[PBE+D3] ordered GaTe₀.₂₅Se₀.₂₅S₀.₅ in P3m1: calculated E_g (direct) = 0.382 eV